| compound | space group | case | functional | remark | result |
|---|---|---|---|---|---|
| m-hafnium oxide | - | Sc–Si complex (Sc_Hf–Si_Hf), charge 0, spin 1/2, about C1 symmetry, nucleus: Sc with 6 O at 2.05 to 2.27 Å, part of the defect, 3.04 Å from the atom with the most spin | PBEsol on HSE06 geometries | a lower, rearranged state exists | spin-up minus spin-down electron count in the atom's Voronoi cell 0.003 electrons |
| MgO (magnesium oxide) | Fm-3m | Hg substitutional on Mg (Hg_Mg), charge +2, spin 1, about Oh symmetry, nucleus: Mg with 6 O at 2.05 to 2.16 Å, 3.05 Å from the atom with the most spin, mean of 12 alike | PBEsol on HSE06 geometries | - | spin-up minus spin-down electron count in the atom's Voronoi cell -0.003 electrons |
| baddeleyite (zirconia) | - | Ta–vacancy complex (Ta_Zr–V_O), charge 0, spin 1/2, on the O site with 4 Zr at a mean 2.21 Å, about C1 symmetry, nucleus: Zr with 6 O at 2.04 to 2.31 Å, 3.32 Å from the atom with the most spin | PBEsol on HSE06 geometries | - | spin-up minus spin-down electron count in the atom's Voronoi cell 0.047 electrons |
| quartz-type germanium dioxide | - | Hf–Si complex (Hf_Ge–Si_Ge), charge +1, spin 1/2, about C1 symmetry, nucleus: Hf with 4 O at 1.90 to 2.10 Å, part of the defect, 2.1 Å from the atom with the most spin | r²SCAN on HSE06 geometries | HSE06, which gave the structure, may spread the hole too far | spin-up minus spin-down electron count in the atom's Voronoi cell -0.019 electrons |
| 4H-SiC | P63mc | Cd on Si's site, 4H polytype, charge 0, spin 1, on the hexagonal site of Si, about Cs symmetry, nucleus: Si with 4 C at 1.86 to 1.89 Å, 1.86 Å from the atom with the most spin | r²SCAN on HSE06 geometries | - | spin-up minus spin-down electron count in the atom's Voronoi cell 0.007 electrons |
| HfZrO4 | Pc | C on O's site next to C on O's site, polar orthorhombic phase, Hf and Zr in alternate (001) planes, charge -1, spin 1/2, on the O site with 2 Hf and 2 Zr at a mean 2.19 Å and the O site with 2 Hf and 2 Zr at a mean 2.19 Å, about C1 symmetry, nucleus: Hf with 6 O at 2.04 to 2.28 Å and 1 C at 2.48 Å, 3.55 Å from the atom with the most spin, mean of 2 alike | PBEsol on HSE06 geometries | this charge is never the stable one | spin-up minus spin-down electron count in the atom's Voronoi cell 0.066 electrons |
| diamond-cubic germanium | - | C-vacancy complex (C_Ge–V_Ge), at the measured lattice, charge -2, spin 1, about Cs symmetry, nucleus: Ge with 4 Ge at 2.46 to 2.51 Å, 4.92 Å from the atom with the most spin, mean of 2 alike | PBEsol on HSE06 geometries | - | spin-up minus spin-down electron count in the atom's Voronoi cell 0.023 electrons |
| cubic Y2O3 | Ia-3 | Hf on Y's site next to interstitial O, charge 0, spin 1/2, on the Y site with 6 O at a mean 2.28 Å, about C1 symmetry, nucleus: Y with 6 O at 2.25 to 2.30 Å, 4.15 Å from the atom with the most spin | r²SCAN on HSE06 geometries | this charge is never the stable one | spin-up minus spin-down electron count in the atom's Voronoi cell 0.004 electrons |
| zinc-blende gallium phosphide | - | Si–Si complex (Si_Ga–Si_Ga), charge +1, spin 1/2, about C2v symmetry, nucleus: Ga with 4 P at 2.35 to 2.39 Å, 3.78 Å from the atom with the most spin, mean of 4 alike | PBEsol on HSE06 geometries | - | spin-up minus spin-down electron count in the atom's Voronoi cell 0.004 electrons |
| diamond cubic Si | Fd-3m | Au on Si's site next to S on Si's site, charge +1, spin 1, about C3v symmetry, nucleus: Si with 4 Si at 2.34 to 2.36 Å, 3.85 Å from the atom with the most spin, mean of 6 alike | DD-PBE0 on HSE06 geometries | the ground state is unsure | spin-up minus spin-down electron count in the atom's Voronoi cell 0.044 electrons |
| zinc-blende gallium arsenide | - | N–S complex (N_As–S_As), charge 0, spin 1/2, about Cs symmetry, nucleus: Ga with 4 As at 2.45 to 2.47 Å, 4.36 Å from the atom with the most spin, mean of 2 alike | HSE | this charge is never the stable one; probably depends on the cell's size | spin-up minus spin-down electron count in the atom's Voronoi cell 0.016 electrons; site-projected net spin of s character (PAW sphere) 0.006 electrons; atomic p spin population ρ_p (PAW sphere) 0.005 electrons; d contribution to the site's PAW-sphere spin magnetisation 0.002 electrons |
| sinoite (disilicon dinitride oxide) | - | vanadium substitutional on Si, charge -1, spin 1, about C1 symmetry, nucleus: Si with 1 O at 1.64 Å and 3 N at 1.67 to 1.74 Å, 3.2 Å from the atom with the most spin | DD-PBE0 on HSE06 geometries | - | spin-up minus spin-down electron count in the atom's Voronoi cell 0.007 electrons |
| wurtzite AlN | P63mc | C on N's site next to Ti on Al's site, charge +1, spin 1/2, about C3v symmetry, nucleus: Al with 4 N at 1.89 to 1.90 Å, 4.32 Å from the atom with the most spin, mean of 6 alike | HSE | - | spin-up minus spin-down electron count in the atom's Voronoi cell 0.002 electrons; atomic p spin population ρ_p (PAW sphere) 0.001 electrons; d contribution to the site's PAW-sphere spin magnetisation 0.001 electrons |
| β-gallium oxide | C2/m | Li–H complex (Li_Ga–Hᵢ), charge 0, spin 1/2, on the Ga site with 4 O at a mean 1.84 Å, about C1 symmetry, nucleus: Ga with 4 O at 1.82 to 1.89 Å, 1.89 Å from the atom with the most spin | PBEsol on HSE06 geometries | - | spin-up minus spin-down electron count in the atom's Voronoi cell -0.004 electrons |
| hexagonal lanthanum oxide | - | Hf–vacancy complex (Hf_La–V_O), charge -3, spin 1, on the O site with 4 La at a mean 2.39 Å, about Cs symmetry, nucleus: La with 6 O at 2.40 to 3.03 Å, 3.69 Å from the atom with the most spin, mean of 2 alike | PBEsol on HSE06 geometries | the ground state is unsure | spin-up minus spin-down electron count in the atom's Voronoi cell 0.294 electrons |
| zircon-type ZrSiO₄ | - | Y substitutional on Zr (Y_Zr), charge 0, spin 1/2, about C1 symmetry, nucleus: Si with 4 O at 1.60 to 1.66 Å, 1.66 Å from the atom with the most spin | r²SCAN on HSE06 geometries | the defect's images may have set the spin's place | spin-up minus spin-down electron count in the atom's Voronoi cell -0.009 electrons |